First-principles data

According to rev-vdW-DF2, the reaction MoBr4* + Si* → MoBr3* + SiBr* on Mo(110) precovered with 10.7 Si per nm² (1.12 nm² cell) has a transition-state Mo–Br bond length for the bond being broken of 3.74 Å, a Br-Si separation at the saddle point for the nascent bond of 2.79 Å, a magnitude of the TS imaginary frequency with the slab atoms held fixed of 64 cm-1, a Bader charge on the adsorbate in the transition state (net) of -0.94 e and a change in forward activation energy on including zero-point energy of 0.00 eV.

According to rev-vdW-DF2, the reaction MoO2Br2* → MoO2Br* + Br* on Si-terminated tetragonal MoSi2(112) precovered with 6.5 CH3 per nm² (1.24 nm² cell) (remark: the layer has a lower arrangement that the search missed; the saddle has no imaginary mode on a rigid slab; the surface itself rearranges; the layer rearranges into a higher form than its reference, and a lower one may exist; may include a further rebuilding of the surface) has a transition-state Mo–Br bond length for the bond being broken of 3.78 Å, a Bader charge on the adsorbate in the transition state (net) of -3.38 e and a change in forward activation energy on including zero-point energy of -0.01 eV.